| Crystal | Space group | Method | Bulk modulus [GPa] | experimental value |
|---|---|---|---|---|
| cubic perovskite CsHgF3 | Pm-3m | DFT (PBEsol) | 57 | - |
| SnCdS2 | P4/mmm, #123 | MACE-MPA-0 (machine-learned potential) | 56 | - |
| SnGeSi2O8 | Cmm2, #35 | SevenNet-l3i5+D3(BJ) (machine-learned potential) | 232 | - |
| V4CN3 | Pm-3m, #221 | PET-OMat-S (machine-learned potential) | 303 | - |
| MoSiC2 | P3m1, #156 | DFT (PBEsol) | 230 | - |
| AgZn2GaO4 | P2/m, #10 | MACE-MPA-0 (machine-learned potential) | 136 | - |
| BeO | F-43m, #216 | DFT (PBEsol) | 217 | BeO (wurtzite, P63mc): bulk modulus = 220.1 GPa |
| Cr3FeSi4 | R3, #146 | MACE-MPA-0 (machine-learned potential) | 168 | - |
| zinc-blende CdS | - | r2SCAN meta-GGA | 61 | CdS (wurtzite, P63mc): bulk modulus = 62 GPa (298 K) |
| CoNi4Si10 | R-3m, #166 | MACE-MPA-0 (machine-learned potential) | 173 | - |
| MgHg4S5 | I-4m2 | DFT (PBEsol) | 59 | - |
| TaNbC2 | P-6m2, #187 | PET-OMAD-S (machine-learned potential) | 294 | - |